{"compound": "LaGa2", "space_group": "Imma", "method": "r²SCAN", "lattice parameter along the a axis [Å]": 4.348, "b-axis lattice constant [Å]": 7.274, "length of lattice vector c [Å]": 8.696, "ρ_calc [g/cm^3]": 6.723, "mean nearest-neighbour distance [Å]": 2.816, "smallest interatomic separation [Å]": 2.598}
{"compound": "L12 AgPt3", "space_group": "Pm-3m", "system": "Mn substituting for Ag, 1 in 8", "method": "GGA-PBE", "lattice parameter along the a axis [Å]": 3.988, "mean dopant-site bond length (CN = 12) [Å]": 2.781, "ΔV/V (per-atom volumes) [%]": -0.612}
{"compound": "GaAlNAs", "space_group": "P3m1", "method": "GGA-PBE", "lattice parameter along the a axis [Å]": 3.616, "length of lattice vector c [Å]": 6.028, "ρ_calc [g/cm^3]": 4.515, "mean nearest-neighbour distance [Å]": 2.077, "smallest interatomic separation [Å]": 1.890}
{"compound": "Zn₃S₂Se", "space_group": "R3, No. 146", "system": "In on the Zn site (In(Zn)) (site 2 of 4), 1 out of 12", "method": "GGA-PBEsol", "lattice parameter along the a axis [Å]": 6.768, "length of lattice vector c [Å]": 19.03, "mean dopant-site bond length (CN = 4) [Å]": 2.659, "ΔV/V (per-atom volumes) [%]": 3.380}